Computed values

Q: What does r2SCAN give for Cd2Ge2PBi2As (space group P1, No. 1) (P1 configuration, 50% heteroatomic pairs)?
A: The E − E(C2 ordering) is -9.240 meV/atom.

Q: What does TM give for Sc3Y3C2 (space group C2/m, No. 12) (C2/m configuration, 61% heteroatomic pairs) (remark: doubtful: it includes the strain energy of another functional's geometry)?
A: The E − E(C2 ordering) is -8.922 meV/atom.

Task: estimate the HSE06 result for Ga2Ag2STe3 (space group P1, No. 1) (P1 configuration, 67% heteroatomic pairs) (remark: doubtful: it includes the strain energy of another functional's geometry).
Answer: E − E(C2 ordering) 0.014 meV/atom

Task: estimate the PET-OMat-S (machine-learned potential) result for Pt3PdLa4Si4 (space group P1, No. 1) (Cm atomic arrangement).
Answer: E − E(C2 ordering) 0.046 meV/atom

Q: What does HSE06 give for AlGaBAs2P (space group P1, No. 1) (P1 configuration, 50% heteroatomic pairs)?
A: The E − E(C2 ordering) is -0.563 meV/atom.

Q: What does HSE06 give for Cd2Mg2TeSe3 (space group Pm, No. 6)?
A: The E − E(C2 ordering) is 1.141 meV/atom.

Task: estimate the HSE06 result for Cd2MgTe3 (space group C222, No. 21) (C222 configuration, 27% heteroatomic pairs) (remark: doubtful: it includes the strain energy of another functional's geometry).
Answer: E − E(C2 ordering) 0.037 meV/atom

Task: estimate the optB88-vdW result for LuY3S4Te2 (space group P-1, No. 2) (P-1 configuration, 36% heteroatomic pairs) (remark: doubtful: it includes the strain energy of another functional's geometry).
Answer: E − E(C2 ordering) -0.137 meV/atom

Q: What does PET-OMAD-S+D3(BJ) (machine-learned potential) give for Al2Ga2PSb3 (space group P1, No. 1) (P1 configuration, 50% heteroatomic pairs)?
A: The E − E(C2 ordering) is -0.079 meV/atom.

Task: estimate the PET-OMat-S (machine-learned potential) result for CuP2MoSe6 (space group C2/c, No. 15) (remark: doubtful: it includes the strain energy of another functional's geometry).
Answer: E − E(C2 ordering) 0.539 meV/atom

Q: What does MS-B86bl give for SnZnCu2S2Se2 (space group P1, No. 1) (P1 configuration, 67% heteroatomic pairs) (remark: doubtful: it includes the strain energy of another functional's geometry)?
A: The E − E(C2 ordering) is -3.312 meV/atom.

Q: What does PBE0 give for AlKSeS (space group P-1, No. 2) (P-1 configuration, 43% heteroatomic pairs) (remark: doubtful: it includes the strain energy of another functional's geometry)?
A: The E − E(C2 ordering) is -0.880 meV/atom.